Computed values

YHOSe (space group P2_1/m), (100) face, d_slab = 20.6 Å by HSE06 hybrid DFT => film thickness (nucleus to nucleus) 19.16 angstrom, smallest interatomic separation 0.968 angstrom
ordered Hg0.6Zn0.4Se (space group Cm), Ag_Hg center (site 2 of 3), 1 out of 9 by MS-B86bl (remark: doubtful: it includes the strain energy of another functional's geometry) => substitution energy 0.63 eV
Nb2NiS6 (space group C2/m), neutral Vac_Nb center, periodic cell with 27 atoms by rVV10 => mean density of states in a window of roughly ±0.4 eV centred on EF 0.320 states/eV per atom
Nb3Ta3AsP5 (space group Cm), neutral Vac_P center (next to 2 Nb and 4 Ta), periodic cell with 36 atoms by DFT-LDA => calculated HOMO-LUMO energy gap ΔEHL 0.000 eV
Hf2Ni4ZnAl (space group P-3m1), (11-20) surface, 10.1 Å film by r2SCAN meta-GGA => mean density of states in a window of roughly ±0.2 eV centred on EF 0.632 states/eV per atom
Ti2CSb (space group R-3m), (11-20) surface, 6.4 Å film by HISS => mean density of states in a window of roughly ±0.2 eV centred on EF 0.342 states/eV per atom
Ga2Ti3N (space group P4_132), S_N center, 1 out of 4 by HSE06 hybrid DFT => mean density of states in a window of roughly ±0.4 eV centred on EF 0.404 states/eV per atom
In2Ca2S5 (space group P-3m1), nanosheet, 2 ML by HSE06+D3 => calculated minimum direct band gap 1.766 eV, harmonic average of the effective mass of holes over crystal directions 0.518 m_e
Na2TiF6 (space group P-31m), S substituting for F, 1 in 18 by GGA-PBEsol => net spin magnetisation per cell 1 μ_B, max. atomic spin moment ms 0.630 μ_B
Ta4N5 (space group I4/m), Ca_Ta center, 25% Ca doping by HSE03 => mean density of states in a window of roughly ±0.4 eV centred on EF 0.184 states/eV per atom
ReWS4, Se_S center (site 3 of 4) in a sheet, 1 out of 24 by HISS+SOC (remark: doubtful) => calculated largest energy gap near the Fermi level 0.768 eV
Hf4O (space group Pm-3m), neutral O_i center, periodic cell with 40 atoms by GGA-PBEsol => mean density of states in a window of roughly ±0.4 eV centred on EF 0.680 states/eV per atom